Simulation summary

HfZrTa2N4 [R3m] by GGA-PBEsol -> density of states N(E) averaged over approximately E_F ± 0.2 eV 0.376 states/eV per atom
γ-MoNi3, -1.2% biaxial strain in the (010) plane by GGA-PBEsol -> density of states N(E) averaged over approximately E_F ± 0.2 eV 0.866 states/eV per atom, ΔE vs. the undeformed cell 5.309 meV atom⁻¹, average in-plane normal stress (+ tensile, − compressive) -5.863 GPa
hexagonal PtNi3SiGe [P-6m2] by rSCAN -> density of states N(E) averaged over approximately E_F ± 0.2 eV 0.572 states/eV per atom
orthorhombic Sn2HgSeTe2 [Imm2] by LDA (VWN) -> density of states N(E) averaged over approximately E_F ± 0.2 eV 0.449 states/eV per atom
cubic RhSn [P213], at 3 GPa by r²SCAN -> density of states N(E) averaged over approximately E_F ± 0.2 eV 0.264 states/eV per atom
tetragonal Ta2Co2Al [P4/mbm], +3% biaxial strain in the (001) plane, other dimensions held by r²SCAN (remark: doubtful: the k-mesh, or the interpolation on it, may be too coarse) -> density of states N(E) averaged over approximately E_F ± 0.2 eV 0.663 states/eV per atom
hexagonal Ca2Zn2GeSn [P-6m2] by GGA-PBEsol -> density of states N(E) averaged over approximately E_F ± 0.2 eV 0.189 states/eV per atom, Hill shear modulus 34.52 GPa, E_Hill 83.28 GPa, C11 132.4 GPa, C12 37.64 GPa, C13 32.14 GPa
C1b NiMnSb, +0.75% biaxial strain in the (001) plane by LDA -> density of states N(E) averaged over approximately E_F ± 0.2 eV 0.256 states/eV per atom, average Fermi velocity 7.794 10⁵ m/s, degree of spin polarisation around E_F 85.89 %, maximum atom-resolved spin moment 3.704 Bohr magnetons, ΔE vs. the undeformed cell 1.071 meV atom⁻¹, average in-plane normal stress (+ tensile, − compressive) 1.465 GPa; vs measured: unstrained NiMnSb (half-Heusler, F-43m): ordered moment 3.85 μB (for Mn, spin moment only, XMCD sum rules)
TiMo5 [Cmmm] by WC -> density of states N(E) averaged over approximately E_F ± 0.2 eV 0.480 states/eV per atom
tetragonal La2Pd4As3Sb [P-4m2] by r2SCAN+SOC -> density of states N(E) averaged over approximately E_F ± 0.2 eV 0.418 states/eV per atom
L1₁-ordered PtCu by r2SCAN+SOC -> density of states N(E) averaged over approximately E_F ± 0.2 eV 0.400 states/eV per atom
Ca2Ag2PbSn3 [Cm], at 0.5 GPa by HSE06 -> density of states N(E) averaged over approximately E_F ± 0.2 eV 0.289 states/eV per atom